Simulation summary

According to hybrid DFT (HSE06), an O vacancy with added S near the interface of amorphous HfO2 on amorphous In2O3 (2.0 Å into the amorphous HfO2 from interface 1) (remark: one site in one model; a metastable level; includes a wider rearrangement of the stack; this method missed its lab check) has a (+3/+2) charge transition level above the a-In2O3 VBM of 0.97 eV.